At the PBE0-D3(BJ)//ωB97X-D3(BJ) level, the gas-phase dissociative electron attachment e⁻ + TeCl(OiPr) → TeCl⁻ + OiPr (remark: not checked against measurements) shows a thermochemical threshold at 0 K of -0.07 eV.

At the RPBE + transition-state theory with r2SCAN vibrations level, osmium monosilicide (OsSi) [No. 221] (no deviation from stoichiometry) (remark: the same calculation in r2SCAN missed its lab check on diffusion in compounds; a lower path may exist) shows an activation energy for net-transport (not tracer) diffusion of Os at 300 °C of 4.41 eV, a log10 of the mass-transport (non-tracer) diffusion coefficient of Os in cm²/s at 100 °C of -60.3, a log10 of the mass-transport (non-tracer) diffusion coefficient of Os in cm²/s at 300 °C of -39.5 and a log10 of the mass-transport (non-tracer) diffusion coefficient of Os in cm²/s at 400 °C of -33.7.

According to PBE0-D3(BJ), the gas-phase reaction SiCl3(acac) → SiCl3 + acac (acac: acetylacetonato) (remark: not checked against measurements) has a bond-breaking enthalpy at 298 K of 387.6 kJ mol⁻¹ and a reaction entropy at 298 K and 1 bar of 212 J/(mol K).

At the HSE06 ΔSCF on r2SCAN geometries level, the nearest metal to an H on metal at an O vacancy holding two H (charge 0) in amorphous InGaZnO4 of low density (5.24 g/cm³) (remark: not checked against measurements; a learned potential made the glass; some sites include a lasting rearrangement of the glass) shows a Ga 2p binding energy minus its mean value in the defect-free film (averaged over 8 Ga sites) of 0.12 eV, a lowest shift in Ga 2p core-electron binding energy (ΔCEBE) among 8 gallium sites, measured from the gallium mean in the defect-free film of -0.10 eV, a Ga 2p core-level binding energy shift relative to the Ga average in the defect-free film (maximum over 8 sites where the atom is Ga) of 0.28 eV and a site-to-site variation (1σ) in the Ga 2p core-level shift across the 8 sites where the atom in question is Ga of 0.16 eV.

At the RPBE//rev-vdW-DF2 level, NH2 adsorbed on Al/Co-terminated CoAl(110) (remark: the same calculation in rev-vdW-DF2 missed its lab check) shows an E_form using NH3 gas and H2 gas as references of -0.11 eV.

According to rev-vdW-DF2//r2SCAN+rVV10, the etch step *WO2F + *F → WO2F2(g) (the W is an adatom, and takes F from the terrace) on W(110) + 0.9 F nm⁻² (terrace) (periodic surface cell, 1.13 nm² in area) (remark: not checked against measurements) has a ΔE to the separated products of 3.81 eV, an energy change of the surface reaction up to the adsorbed products, without desorption of 0.57 eV, a desorption energy of the volatile product of 3.24 eV, an E(adsorbed product, lowest form found) − E(reactant state) of 0.14 eV and a negative of the adsorption energy of the gaseous product in its most stable adsorbed form found of 3.67 eV.

According to PBEsol, Si on Hf's site in a stack of monoclinic HfO2(001) between TaN(001) electrodes (2.5 Å from the electrode's outer plane at interface 1, at a site bonded to 1 N + 6 O, 7.5×10¹³ per cm²) (remark: one site in one model; includes a wider rearrangement of the stack; not checked against measurements) has a defect formation energy at the Fermi level of the electrode, relative to Si and hcp Hf of 3.29 eV.

According to PBEsol, polar orthorhombic (Pca21) HfO2 with Sr on 3.12% of the cation sites and compensating vacancies on 1.56% of the O sites (clamped to the polar phase's (111) plane at -1% biaxial strain, in its own lowest orientation, one quasi-random Hf31SrO63 cell) (remark: not checked against measurements) has a smallest pseudocubic lattice constant of 5.005 Å, a second-longest pseudocubic lattice parameter of 5.048 Å and a longest pseudocubic axis of 5.217 Å.

At the transition-state theory on rev-vdW-DF2//r2SCAN+rVV10 level, the reaction [C4H9S]* + Ru(chd)(CO)3 → [C4H9S]Ru(chd)(CO)2* + CO (Ru(chd)(CO)3 = tricarbonyl(1,3-cyclohexadiene)ruthenium) at a full inhibitor layer of butanethiol (bound by BuSH → C4H9S* + ½ H2; 5.7 per nm²), less one molecule per cell, on bare Ru(0001) (1.57 nm² cell, gas at 10 Pa) (remark: not checked against measurements; from a constrained structure, not a true saddle; the top may be a constrained point on the way into the layer; with estimated vibrations) shows a lg(k/s⁻¹) for the reaction starting from the adsorbed state, 250 °C of -24.7.

At the HSE06 level, free-standing 2H-MoTe2 monolayer with an adsorbed Ni atom (remark: the same atoms are lower as another defect; such values missed their lab check) shows an ε(+/0) − Ev of 0.48 eV, an Ec − ε(+/0) of 1.09 eV and an ε(+1/0) vs. vacuum of -4.74 eV.

According to r2SCAN+rVV10, w-ZnO:Be with Be at 25% of cation sites ((0001) film, εxx = εyy = +2%, single SQS cell (Zn36Be12O48), single ferroelectric domain) has a clamped-ion piezoelectric coefficient e33 of -0.58 C/m2, an internal-relaxation part of the piezoelectric stress coefficient e33 of 2.12 C/m2 and a clamped-ion elastic stiffness constant c33 of 323 GPa.

According to r2SCAN, a Ga atom (bonded to 4 O; 3.51 Å from the defect) at interstitial H (charge +1; as a hydroxyl; nearest metals Ga at 2.4 Å, Ga at 2.5 Å, Ga at 2.8 Å, Ga at 3.3 Å and Ga at 3.3 Å) in Ga2O3 with an amorphous structure (remark: not checked against measurements; a learned potential made the glass; includes a lasting rearrangement of the glass; without the cell's charged background, about 0.2 eV higher per unit of positive charge; with the core hole its sign may differ) has an initial-state Ga 1s core-level binding energy shift relative to the Ga average in the defect-free film of 0.31 eV and an initial-state chemical shift of the Ga 1s XPS binding energy from the same atom's defect-free value of 0.03 eV.